DFT results

formula & space group & system & theory & remark & result \\
\hline
VOF & P41212 & (001) surface, 7.6 Å film & HSE12 & - & magnetic moment per atom 0.67 μB per atom \\
Ir4Rh & R-3m & - & r²SCAN+SOC & - & density of states N(E) averaged over approximately E$_{F}$ ± 0.2 eV 0.959 states/eV per atom \\
MgSc$_{4}$AgZn$_{2}$ & R$\bar{3}$m & - & DFT (LDA) & - & density of states N(E) averaged over approximately E$_{F}$ ± 0.2 eV 0.954 states/eV per atom \\
RhAuCu2 & P4/mmm & (110) surface, 5.8 Å film & DFT-r2SCAN & - & average nearest-neighbor distance 2.579 Å; height difference between the highest and lowest nuclei in the film 4.155 Å; separation of the closest pair of atoms 2.545 Å \\
rhombohedral barium bismuthate & R$\bar{3}$ & Mo$_{Bi}$ center (site 2 of 2), 1 in 6 & DFT-r2SCAN & - & substitution energy E$_{sub}$ -4.57 eV \\
Mg4RhCu3 & P4/mmm & neutral Cu vacancy (site 1 of 3), 32-atom cell, from the pure elements & MACE-MPA-0 (machine-learned potential) & - & formation enthalpy 0.50 eV \\
SrIn$_{2}$SnO$_{6}$ & R3 & Ba$_{Sr}$ center, 1 in 4 & AM05 & doubtful: it includes the strain energy of another functional's geometry & substitution energy E$_{sub}$ 0.67 eV \\
wolframite nickel tungstate & - & Sb$_{W}$ center, 1 in 4 & r²SCAN+rVV10 & not the ground state & net μ$_{spin}$ per cell 7 Bohr magnetons; highest spin magnetic moment among all atomic sites 1.656 Bohr magnetons \\
Hf$_{4}$Nb$_{2}$TiC$_{7}$ & Imm2 & V$_{Hf}^{×}$ center (site 1 of 4), 28-atom cell & r²SCAN+SOC & - & density of states N(E) averaged over approximately E$_{F}$ ± 0.4 eV 0.226 states/eV per atom \\
Zn$_{4}$Cd$_{3}$InGa$_{4}$ & I4mm & - & vdW-DF3-opt2 & - & atomic volume 19.1 A^3/atom \\
K$_{2}$Na$_{2}$PbO$_{4}$ & C2/m & - & DFT-r2SCAN & - & E$_{f}$ -1.42 eV per atom \\
SrLa$_{4}$Ag$_{5}$ & - & (110) surface slab, about 8 Å thick & DFT-HSE06 & - & calculated bandgap energy 0.00 eV \\
NbPdSi(110) surface & Pnma & 6.5 Å film & r²SCAN+rVV10 & - & work function 4.25 eV \\
Rb$_{2}$AgNiF$_{6}$(110) surface & Fm$\bar{3}$m & 11.9 Å film & DFT-r2SCAN & - & work function 5.96 eV \\
CdZnIn$_{4}$O$_{8}$ & C2/m & O$_{i}^{×}$ center, 28-atom cell, from the pure elements & DFT-HSE06 & doubtful: it includes the strain energy of another functional's geometry & formation enthalpy 1.67 eV \\
Cd$_{3}$ZnSTe$_{3}$(11$\bar{2}$0) surface & R3m & 6.6 Å film & HSE12 & - & calculated minimum direct energy gap 2.618 eV \\